At the GGA-PBE level, ordered CdMnSe0.5Te1.5 in P3m1 ([1-100] axis strained uniaxially by +1.5%) shows a density of states within about 0.2 eV of the Fermi energy of 0.298 states/eV per atom, a spin polarization near the Fermi level of -0.68 %, a maximum site-projected spin moment of 4.250 Bohr magnetons, a ΔE vs. the undeformed cell of 0.595 meV atom⁻¹ and a σ (uniaxial, tension positive) of 0.490 GPa. At the GGA-PBE level, Ti2SeS in P-6m2 shows an average volume per atom of 16.0 Å³ per atom. At the WC level, Cs4BiNbCl12 in R-3m shows a formation energy of -1.91 eV per atom. According to HSE06@PBE, ordered PbS0.25Se0.375Te0.375 in Pmm2 has a calculated minimum direct band gap of 0.825 eV. According to MACE-MPA-0 (machine-learned potential), PdNi2 in Immm has a lowest Γ-point phonon frequency excluding acoustic modes (imaginary reported as negative) of 139.3 1/cm. According to r²SCAN, Na4CuPdF8 in P-1 (under biaxial strain of -1.6% in the (100) plane) has a net magnetic moment μ of 0.07 μB/atom. According to GGA-PBE, ordered Hf0.4Zr0.6C in R-3m (under biaxial strain of -0.5% in the (10-10) plane) has an average volume per atom of 12.8 Å³ per atom. According to GGA-PBEsol, Si3Ge3N8 in R3 has a crystal density of 4.707 g/cm3, a mean NN distance of 1.765 Å, a lattice parameter along the a axis of 9.376 Å, a lattice parameter c of 5.757 Å and a mean distance between the silicon site and the 4 closest atoms of 1.761 Å.